tetragonal HgAl2SiSb4 (I-4) by DFT-r2SCAN -> enthalpy of formation -0.1 eV atom⁻¹
trigonal YAl7N8 (P3m1) by DFT-r2SCAN -> largest squared coupling factor of the longitudinal thickness mode 7.6 %, highest longitudinal piezoelectric charge constant 6.5 pC/N, piezoelectric coefficient e33 along the direction of its maximum 1.53 C m⁻², max. clamped-film piezoelectric constant e31,f 1.08 C m⁻², maximum piezoelectric voltage constant g33 65.8 mV m/N, maximum energy harvesting figure of merit e31,f²/ε 12.5 GPa
orthorhombic Dy4MgAl3B16 (Pmm2) by DFT-r2SCAN -> bulk modulus K 180 GPa
hexagonal TbCo3B2 (P6/mmm) by r²SCAN+rVV10 -> enthalpy of formation -0.4 eV atom⁻¹
monoclinic Cu2Ta4O11 (C2/c) by DFT-r2SCAN -> crystal density 8.18 g/cm^3, formation energy with respect to competing phases 34 meV per atom, atomization energy per atom 6.77 eV atom⁻¹
monoclinic Fe3Ir2TeS12 (P21/m) by DFT-r2SCAN -> crystal density 5.94 g/cm^3, formation energy with respect to competing phases 33 meV per atom, atomization energy per atom 4.07 eV atom⁻¹
LaMg3Sb5Se6S6 (Cm) by DFT-HSE06 -> bandgap calculated with spin–orbit coupling (SOC) 2.04 eV
tetragonal LuB3C (P4/mbm) by DFT-r2SCAN -> enthalpy of formation -0.3 eV atom⁻¹
trigonal Be10O7N2 (P3m1) by DFT-r2SCAN -> atomic volume 7 Å3/atom
Ni7O8 (Fm-3m), double counting: following, bands: r2scan, kelvin: 600, wavelength: 633 by r²SCAN+DMFT at 600 K with no U on the anions, paramagnetic, at long wavelengths -> long-wavelength refractive index from DMFT 2.65
tetragonal Be5GeAs2Se4 (P-4m2) by r²SCAN+rVV10 -> modulus of elasticity in shear 57 GPa, Young's modulus 139 GPa
orthorhombic beryllium silicon nitride (Pmc21), temperature: 300, grain: 20 by DFT-r2SCAN -> κph ∥ c (300 K, BTE, r2SCAN) 168.88 W m-1 K-1